Computed values

[HISS+SOC] beta-RbSiH3, (100)-oriented surface, film thickness 13.8 Å: computed band gap = 3.56 eV
[r2SCAN+SOC] Ru3Nb2Ti (P4/mmm, no. 123), (101)-oriented surface, film thickness 11.6 Å: computed band gap = 0.00 eV
[DFT-HSE06] RhOsBaP2 (I-4m2, no. 119): computed band gap = 0.00 eV
[DFT-HSE06] NiK2O2 (I4/mmm, no. 139), (110)-oriented surface, film thickness 11.1 Å: computed band gap = 3.74 eV
[DFT (LDA)] ordered AlAs0.25P0.75 (Pm-3m, no. 221): computed band gap = 0.00 eV
[TPSSh] RbCsTe3 (Cmc2_1, no. 36): computed band gap = 1.22 eV
[HISS] BiAuO2 (P2_1/m, no. 11), (010)-oriented surface, film thickness 10.9 Å: computed band gap = 2.65 eV
[DFT-HSE06] Mn4MoV5 (P4/mmm, no. 123): computed band gap = 0.00 eV
[HISS] CoMoP (Pnma, no. 62), (100)-oriented surface, film thickness 11.5 Å: computed band gap = 0.00 eV
[DFT-HSE06] MoPt2 (Immm), (110) surface, 11.3 Å film: computed band gap = 0.00 eV
[DFT-HSE06] Mn2FeSn (F-43m): computed band gap = 0.00 eV
[HSEsol] WHfS4 (P2_1, no. 4), (100)-oriented surface, film thickness 11.3 Å (remark: doubtful: the gap is so narrow that the bands may be crossed or inverted): computed band gap = 0.08 eV
[DFT-r2SCAN] Ga, film with its surfaces parallel to the (010) planes, around 12 angstroms thick, outermost gallium swapped out for aluminum: computed band gap = 0.00 eV
[DFT-HSE06] Mg3Pt7, (100) film, about 14 Å thick ({110} on the underlying cubic axes), with Cd for the outermost Mg: computed band gap = 0.00 eV
[DFT-HSE06] MnRhTe (F-43m), (110) surface, 8.6 Å film: computed band gap = 0.00 eV
[DFT-r2SCAN] Li2FrP (Pmmn, no. 59): computed band gap = 0.88 eV